- slab model of the tetragonal HfO2 (112) surface (P42/nmc, free-standing, 8 cation layers), indexed in a 3.6 × 3.6 × 5.2 Å basis, double-sided replacement of oxygen with NH, 1 per side per 36 Å² cell: one-shot HSE06 on r²SCAN+rVV10 orbitals and geometries (remark: not checked against measurements; the bare film is only metastable; it may have no barrier to the lower form; only metastable) ΔE_rxn of the bare slab with NH3, evolving H2O, per O exchanged for NH (negative if exothermic) 0.607 eV
- Pca2_1 ZrO2 (010) slab in vacuum (6 cation layers), polar axis ∥ c, 1 O removed and 1 NH put in instead at each surface of a 27 Å² cell: r²SCAN+rVV10 (remark: not checked against measurements; the bare film is only metastable) ΔE_rxn of the bare slab with NH3, evolving H2O, per O exchanged for NH (negative if exothermic) 1.240 eV